DFT results

Q: What does r2SCAN+rVV10 give for Cu6Br5Cl in P3m1?
A: The formation enthalpy is -0.3 eV atom⁻¹.

Q: What does r²SCAN give for HfTiAuN in Cmcm?
A: The formation enthalpy is -1.3 eV atom⁻¹.

Q: What does r2SCAN+rVV10 give for Rb3ClF2 in Immm?
A: The formation enthalpy is -2.7 eV atom⁻¹.

Task: estimate the r2SCAN+rVV10 result for C8H17N3O4S2 in P21.
Answer: formation enthalpy -0.3 eV atom⁻¹

Q: What does r²SCAN give for Cs2GeP4O13 in P-1?
A: The formation enthalpy is -2.3 eV atom⁻¹.

Q: What does r²SCAN give for Ag2GaAl4 in R-3m?
A: The formation enthalpy is 0.0 eV atom⁻¹.

Q: What does r²SCAN give for MnAuGa in Immm?
A: The formation enthalpy is -0.2 eV atom⁻¹.

Q: What does r²SCAN give for WPd5Pt6 in Immm?
A: The formation enthalpy is -0.2 eV atom⁻¹.

Task: estimate the r²SCAN result for LaFeC2 in P41.
Answer: formation enthalpy -0.2 eV atom⁻¹

Q: What does r²SCAN give for Bi2(O2)F6 in P21/c?
A: The formation enthalpy is -2.0 eV atom⁻¹.

Q: What does r²SCAN give for Cu2Ag3In4 in C2/m?
A: The formation enthalpy is 0.0 eV atom⁻¹.

Task: estimate the r2SCAN+U result for V3O5F in P2/m.
Answer: formation enthalpy -2.6 eV atom⁻¹

Q: What does r2SCAN+U give for MgMnP2O7 in P21/c?
A: The formation enthalpy is -2.7 eV atom⁻¹.

Q: What does r2SCAN+rVV10 give for SrGeSe2 in Pmn21?
A: The formation enthalpy is -1.2 eV atom⁻¹.

Task: estimate the r2SCAN+rVV10 result for Sn2OBr2 in C2/m.
Answer: formation enthalpy -1.1 eV atom⁻¹

Q: What does r²SCAN give for Ba2LaPt4Sn3 in P-4m2?
A: The formation enthalpy is -0.9 eV atom⁻¹.

Q: What does r²SCAN give for Ni5Sn7 in I4mm?
A: The formation enthalpy is -0.1 eV atom⁻¹.

Task: estimate the r2SCAN+rVV10 result for C16H16BrNO3 in P-1.
Answer: formation enthalpy -0.1 eV atom⁻¹

Q: What does r2SCAN+rVV10 give for Na2(NH3)8P3H3 in P21/m?
A: The formation enthalpy is -0.4 eV atom⁻¹.

Q: What does r2SCAN+U give for Y2NpO6 in P42/mnm?
A: The formation enthalpy is -3.5 eV atom⁻¹.

Task: estimate the r2SCAN+rVV10 result for CsCu2TaSe4 in Ama2.
Answer: formation enthalpy -0.9 eV atom⁻¹

Q: What does r²SCAN give for Y4Mg3Au in P4/mmm?
A: The formation enthalpy is -0.3 eV atom⁻¹.

Task: estimate the r²SCAN result for Mg8Pd2Cu in C2/m.
Answer: formation enthalpy -0.3 eV atom⁻¹

Task: estimate the r²SCAN result for Ni7Si in Fm-3m.
Answer: formation enthalpy -0.2 eV atom⁻¹